First-principles data

We ran PBE0-D3(BJ) on r²SCAN+rVV10 geometries on the reaction Si-O + NH3 → Si-NH2 + H-O of one molecule with one Si-O bond in SiO2 glass of ordinary density modelled by the bond-switching method (at a typical Si–O–Si linkage of 132°, breaking bond 1.61 Å, target Si bonded to 4 O, leaving O to 2 Si) (remark: barely checked against measurements; the glass is a bond-switching model; probably about 0.2 eV too low, to judge by coupled cluster on molecules; the attacked bond doesn't fully break) and found that its relative TS energy ΔE_TS (w.r.t. the gas-phase reactant and guest-free glass) is 1.79 eV and its reaction barrier measured from the molecule's most stable state beside the bond is 2.03 eV.
We ran PBE0-D3(BJ) on r²SCAN+rVV10 geometries on the reaction Si-C + NH3 → Si-NH2 + H-C of one molecule with one Si-C bond in organosilicate glass (SiCOH) with CH2 as a quarter of its bridges (modelled as Si32C16O48H32) (at one 1.87 Å bond picked as typical, with the attacked Si bonded to 2 O and 2 C, and the leaving C to 2 H and 2 Si at angles of 109°, 110° and 111° to the bond) (remark: barely checked against measurements; the glass is a bond-switching model; probably about 0.2 eV too low, to judge by coupled cluster on molecules) and found that its relative TS energy ΔE_TS (w.r.t. the gas-phase reactant and guest-free glass) is 2.32 eV and its reaction barrier measured from the molecule's most stable state beside the bond is 2.75 eV.
We ran rev-vdW-DF2//r²SCAN+rVV10 on the reaction [CHO2]* + Ru(EtCp)2 → EtCp* + [CHO2]Ru(EtCp) (Ru(EtCp)2 = bis(ethylcyclopentadienyl)ruthenium) at a full inhibitor layer of HCOOH (bound by HCOOH + NH2* → CHO2* + NH3; 4.3 per nm²), less one molecule per cell, on a-Si3N4 with an areal density of 4.3 per nm² for NH2 and 4.3 per nm² for NH (1.16 nm² supercell) (remark: not checked against measurements; a higher saddle may lie on the way; from a constrained structure, not a true saddle; its edge-sharing tetrahedra may be unusually reactive; one patch of a glass that a learned potential made; the slab has a lower form) and found that its transition-state energy relative to the separated reactants is 3.23 eV.
When the reaction CH3Cl(g) → CH3* + Cl* (dissociative adsorption) at two neighbouring top atoms (bare Si and bare Si) on otherwise H-covered 4H-SiC(0001) (0.98 nm² cell) is calculated with HSE06-D3(BJ)//r²SCAN+rVV10 (remark: r2SCAN+rVV10 missed its lab check on barriers; a spin crossing wasn't calculated; its electronic state is in doubt), the transition-state energy relative to the separated reactants is -0.10 eV.
When the reaction Mo(PhEt)2 → C16H19Mo* + H* (by C-H scission; Mo(PhEt)2 = bis(ethylbenzene)molybdenum) at a full inhibitor layer of trimethoxy(propyl)silane (bound by Si(nPr)(OMe)3 → SiC5H13O2* + CH2O* + ½ H2; 2.0 per nm²) on W(110) (clean surface) (1.48 nm² supercell) is calculated with r²SCAN+rVV10 (remark: not checked against measurements; the inhibitors move aside, over an unknown barrier), the transition-state energy relative to the separated reactants is 1.46 eV, the surface reaction barrier starting from the adsorbed state is 2.33 eV, the E_TS(inhibited) − E_TS(uninhibited), each at its best site is 5.36 eV and the ΔE_rxn (separated reactants → adsorbed products) is 0.79 eV.
When the reaction O-H* + Ru(tmm)(CO)3 → O-Ru(CO)3(tmm·H)* (Ru(tmm)(CO)3 = tricarbonyl(trimethylenemethane)ruthenium) at a full inhibitor layer of aniline (bound by aniline + OH* → C6H6N* + H2O; 4.2 per nm²) on model native oxide of Cu: Cu2O(100), bridging OH coverage 5.6 per nm² (1.43 nm² supercell) is calculated with rev-vdW-DF2//r²SCAN+rVV10 (remark: not checked against measurements; from a constrained structure, not a true saddle), the transition-state energy relative to the separated reactants is 3.86 eV, the surface reaction barrier starting from the adsorbed state is 4.30 eV and the E_TS(inhibited) − E_TS(uninhibited), each at its best site is 3.47 eV.
When the reaction MoO2Br2 → MoO2Br* + Br* on hydroxylated m-ZrO2(-111) surface (4.5 bridging OH/nm²) (1.33 nm² supercell) is calculated with ωB97M-V//r²SCAN+rVV10 (remark: r2SCAN+rVV10 missed its lab check on barriers; an approximate top, which may be no true saddle; an unconfirmed saddle), the transition-state energy relative to the separated reactants is -2.72 eV.
When the reaction [C5H7O2]* + Ru(EtCp)2 → EtCp* + [C5H7O2]Ru(EtCp)* (Ru(EtCp)2 = bis(ethylcyclopentadienyl)ruthenium) at a full inhibitor layer of acetylacetone (enol) (bound by Hacac + OH* → C5H7O2* + H2O; 3.1 per nm²), less one molecule per cell, on a-Ta2O5 with an OH site density of 4.7 sites/nm² (1.27 nm² supercell) is calculated with r²SCAN+rVV10 (remark: not checked against measurements; a lower path may exist; from a constrained structure, not a true saddle; one patch of a glass that a learned potential made; the constraint may raise the top; the slab has a lower form), the transition-state energy relative to the separated reactants is 3.27 eV and the surface reaction barrier starting from the adsorbed state is 4.39 eV.
We ran rev-vdW-DF2//r²SCAN+rVV10 on the reaction [C2H3O2]* + Ru(dmpd)2 → dmpd* + [C2H3O2]Ru(dmpd)* (Ru(dmpd)2 = bis(2,4-dimethylpentadienyl)ruthenium) at a full inhibitor layer of acetic acid (bound by AcOH → C2H3O2* + ½ H2; 7.6 per nm²) on Ru(0001) (clean surface) (1.57 nm² supercell) (remark: not checked against measurements; a surface atom is drawn up, over an unknown barrier; from a constrained structure, not a true saddle; its electronic state is in doubt) and found that its transition-state energy relative to the separated reactants is 8.20 eV and its surface reaction barrier starting from the adsorbed state is 8.64 eV.
We ran HSE06-D3(BJ)//r²SCAN+rVV10 on the reaction MoO2Cl2 → MoO2Cl* + Cl* at a full inhibitor layer of butanethiol (bound by BuSH → C4H9S* + H*; 0.8 per nm²) on bare a-HfO2 (1.19 nm² supercell) (remark: not checked against measurements; an unconfirmed saddle; one patch of a glass that a learned potential made) and found that its transition-state energy relative to the separated reactants is -1.54 eV and its surface reaction barrier starting from the adsorbed state is 1.10 eV.
We ran rev-vdW-DF2//r²SCAN+rVV10 on the reaction O-[C6H11]* + MoCl5 → O-MoCl4* + [C6H11]Cl at a full inhibitor layer of 3-hexyne (bound by hexyne + H* → C6H11*; 2.7 per nm²), less one molecule per cell, on amorphous TiO2 with 4.1 OH per nm² (1.46 nm² cell) (remark: not checked against measurements; an unconfirmed saddle; one patch of a glass that a learned potential made) and found that its transition-state energy relative to the separated reactants is 0.18 eV and its surface reaction barrier starting from the adsorbed state is 1.34 eV.
When the reaction P-O + H2 → P-H + H-O of one molecule with one P-O bond in phosphosilicate glass (P/Si molar ratio 0.125, simulated as Si32P4O74) (typical-bond average, N = 3) is calculated with rev-vdW-DF2 on r²SCAN+rVV10 geometries (remark: barely checked against measurements; the glass is a bond-switching model; probably about 0.2 eV too low, to judge by coupled cluster on molecules; the H passes by way of another atom; at some sites a higher saddle may lie on the way), the relative TS energy ΔE_TS (w.r.t. the gas-phase reactant and guest-free glass) is 2.27 eV and the reaction barrier measured from the molecule's most stable state beside the bond is 2.26 eV.